Simulation summary

crystal	system	method	remark	isotropic ²⁷Al hyperfine coupling a [MHz]	axial ²⁷Al hyperfine coupling b (A∥ = a + 2b) [MHz]
sapphire (alumina)	interstitial Cu adjacent to a C dopant on an O site, charge +1, spin 1, about C1 symmetry, nucleus: Al with 5 O at 1.84 to 2.10 Å and 1 C at 1.97 Å, 1.97 Å from the atom with the most spin	r2SCAN on HSE06 geometries	the isotropic part lacks core polarization	11.2	3.18